HSE06 predicts that CoNbO3 (R-3) (remark: not the ground state) has a net magnetization of 0.40 μ_B/atom.